Computed values

We ran GGA-PBE on InGa3N4 [Amm2] (-0.5% biaxial strain in the (010) plane) and found that its harmonic mean of the directional hole effective masses is 0.242 m0, its energy relative to the unstrained structure is 0.691 meV/atom and its average in-plane stress (tensile positive) is -1.607 GPa.